Simulation summary

compound; space group; case; method; remark; result
WCrZr10; P-1; under biaxial strain of -0.8% in the (001) plane; HSE06; -; electronic density of states near the Fermi level (within about 0.4 eV) 0.977 states/eV per atom
Au5Mn; Pmmn; without spin polarization; SCAN; -; electronic density of states near the Fermi level (within about 0.4 eV) 1.092 states/eV per atom
Fe4ZrHf; P-3m1; -; rev-vdW-DF2; -; "electronic density of states near the Fermi level (within about 0.4 eV) 0.954 states/eV per atom; spin polarization near the Fermi level -11.93 %; max. atomic spin moment ms 1.850 μ_B"
Al2Co3Si; P4/mmm; ferromagnetic order; PBEsol+SOC; -; "electronic density of states near the Fermi level (within about 0.4 eV) 0.528 states/eV per atom; max. atomic spin moment ms 0.481 μ_B; largest single-atom μ_orb (magnitude) 0.015 μ_B"
Fe2Zr2GeSb; I-42d; -; HSE06; -; "electronic density of states near the Fermi level (within about 0.4 eV) 0.240 states/eV per atom; spin polarization near the Fermi level -74.71 %; max. atomic spin moment ms 2.240 μ_B"
In2Cd2AuRh; P4/mmm; -; r2SCAN+SOC; -; electronic density of states near the Fermi level (within about 0.4 eV) 0.441 states/eV per atom
W3NbS4Se4; Imm2; -; LDA; -; electronic density of states near the Fermi level (within about 0.4 eV) 0.307 states/eV per atom
Cu3Pt6WMo2; Cmmm; (001) plane strained biaxially by +2%, remaining dimensions unchanged; r2SCAN; -; "electronic density of states near the Fermi level (within about 0.4 eV) 0.555 states/eV per atom; E_strain 18.37 meV atom⁻¹; average in-plane stress (tensile positive) 9.566 GPa"
Ge3Bi6SbAs2; C2/m; cell parameters taken from Sn3Bi6SbAs2; vdW-DF2; -; electronic density of states near the Fermi level (within about 0.4 eV) 0.710 states/eV per atom
SnMn16Ge; C2/m; uniaxial strain ε = +3.6% along [010]; TM; doubtful: the average over energy may be far from the value at the Fermi level itself, and can even change the other way; electronic density of states near the Fermi level (within about 0.4 eV) 1.182 states/eV per atom
Co2Ru10Mo3Ta; I4/mmm; under 7.5 GPa pressure; r2SCAN; -; electronic density of states near the Fermi level (within about 0.4 eV) 0.926 states/eV per atom
Re2SSeTe2; P3m1; -; rVV10; -; "electronic density of states near the Fermi level (within about 0.4 eV) 0.916 states/eV per atom; shear modulus (VRH average) 13.98 GPa; Hill-averaged Young's modulus 37.37 GPa; elastic modulus C11 65.10 GPa; elastic modulus C12 12.26 GPa; elastic modulus C13 33.67 GPa"
Sn3Nb5C; P63/mcm; -; PBEsol; -; electronic density of states near the Fermi level (within about 0.4 eV) 0.590 states/eV per atom
Sn3CGe2; P-4m2; uniaxial strain ε = -0.75% along [001]; HSE06; -; electronic density of states near the Fermi level (within about 0.4 eV) 0.072 states/eV per atom
InTi4As3; P63/mmc; -; SCAN; -; electronic density of states near the Fermi level (within about 0.4 eV) 0.649 states/eV per atom
Cu4Zr6ScY; I4mm; -; SG4; -; electronic density of states near the Fermi level (within about 0.4 eV) 0.934 states/eV per atom